1. Cs₃Ca₂PuCl₉ (space group P3̄m1, #164): r²SCAN+U Cs 5p orbital occupancy per atom 6.0, barycentre of the filled part of the Cs 5p band referenced to the valence band edge E_v -10.91 eV, Pu 6d orbital occupancy per atom 1.0, barycentre of the filled part of the Pu 6d band referenced to the valence band edge E_v -6.18 eV, Pu 5f orbital occupancy per atom 6.0, barycentre of the filled part of the Pu 5f band referenced to the valence band edge E_v -0.35 eV
2. DyCu₄In (space group F4̄3m, #216): DFT-r2SCAN Dy 5d orbital occupancy per atom 2.5, E_F-referenced center of mass of the occupied Dy 5d partial DOS -3.12 eV, Cu 3d orbital occupancy per atom 9.7, E_F-referenced center of mass of the occupied Cu 3d partial DOS -3.20 eV, In 5s orbital occupancy per atom 1.2, E_F-referenced center of mass of the occupied In 5s partial DOS -6.30 eV
3. Rb₃BaCe₂S₆ (space group C2/m, #12): r²SCAN+rVV10 Rb 4p orbital occupancy per atom 6.0, E_F-referenced center of mass of the occupied Rb 4p partial DOS -11.08 eV, Ba 5p orbital occupancy per atom 6.0, E_F-referenced center of mass of the occupied Ba 5p partial DOS -12.55 eV, Ce 5d orbital occupancy per atom 2.0, Ce 4f orbital occupancy per atom 1.1
4. CrOSe (space group C2/m, #12): DFT-r2SCAN Cr 3d orbital occupancy per atom 4.3, barycentre of the filled part of the Cr 3d band referenced to the valence band edge E_v -2.34 eV, O 2p orbital occupancy per atom 5.0, barycentre of the filled part of the O 2p band referenced to the valence band edge E_v -4.63 eV, Se 4p orbital occupancy per atom 4.2, barycentre of the filled part of the Se 4p band referenced to the valence band edge E_v -2.96 eV
5. Li₃CmS₃ (space group R3̄, #148): DFT-r2SCAN Cm 6d PDOS per atom integrated over occupied states 1.9, Cm 5f PDOS per atom integrated over occupied states 7.2, centroid of the occupied Cm 5f PDOS (VBM set to zero) -1.89 eV, S 3p orbital occupancy per atom 5.0, barycentre of the filled part of the S 3p band referenced to the valence band edge E_v -1.55 eV
6. MgZn₂TeO₆ (space group C2/c, #15): DFT-r2SCAN O 2p orbital occupancy per atom 5.2, barycentre of the filled part of the O 2p band referenced to the valence band edge E_v -2.49 eV
7. C₂H₁₀As₂N₂O₄ (space group C2/c, #15): r²SCAN+rVV10 As 4p orbital occupancy per atom 1.8, barycentre of the filled part of the As 4p band referenced to the valence band edge E_v -3.67 eV, O 2p orbital occupancy per atom 5.0, barycentre of the filled part of the O 2p band referenced to the valence band edge E_v -2.96 eV, N 2p orbital occupancy per atom 4.0, barycentre of the filled part of the N 2p band referenced to the valence band edge E_v -7.45 eV
8. Ba₂Sr₈In (space group C2/m, #12): DFT-r2SCAN Ba 5p orbital occupancy per atom 6.0, E_F-referenced center of mass of the occupied Ba 5p partial DOS -14.66 eV, In 5s orbital occupancy per atom 1.7, E_F-referenced center of mass of the occupied In 5s partial DOS -5.07 eV, In 5p orbital occupancy per atom 3.7, E_F-referenced center of mass of the occupied In 5p partial DOS -1.00 eV